{"formula": "O-site F dopant in amorphous InGaZnO (In/Ga/Zn = 1/3/2)", "case": "at an O site originally bonded to Ga at 1.85 Å, Ga at 1.87 Å, Ga at 1.89 Å, Fermi level at the conduction band minimum, against ½F2 and ½O2", "xc": "HISS", "remark": "a learned potential made the glass; not checked against measurements; one site in one model; the ion has left its site, so it's more like an interstitial near a neutral vacancy", "charged-state formation energy (q = -1) [eV]": 0.97}
{"formula": "dissociation step *Sc(C2H4)I2 → *ScI2 + *C2H4 on the (111) facet of Al3Sc terminated by both Al and Sc", "xc": "r2SCAN+rVV10//rev-vdW-DF2", "remark": "this method puts whole depositions too far uphill", "energy of reaction with all species adsorbed separately [eV]": 0.01}
{"formula": "HCHO on hydroxylated anatase TiO2(001) with 4.7 terminal OH per nm²", "case": "coverage 0.78 per nm², intact", "xc": "r2SCAN+rVV10", "remark": "not checked against measurements; the real surface's reconstruction is left out; at best metastable, as a reacted form is lower in r2SCAN+rVV10", "adsorbate binding energy E_b (more negative = stronger binding) [eV]": -0.59}
{"formula": "isolated neutral H–Sr atom pair", "case": "lowest electronic state found", "xc": "scalar-relativistic r2SCAN", "E(next) − E(lowest) for the electron configurations found at R = 0.05 Å [eV]": 0.08, "E(next) − E(lowest) for the electron configurations found at R = 0.1 Å [eV]": 0.22, "E(next) − E(lowest) for the electron configurations found at R = 0.125 Å [eV]": 0.36, "E(next) − E(lowest) for the electron configurations found at R = 0.15 Å [eV]": 0.41, "E(next) − E(lowest) for the electron configurations found at R = 0.2 Å [eV]": 0.34, "E(next) − E(lowest) for the electron configurations found at R = 0.25 Å [eV]": 0.23}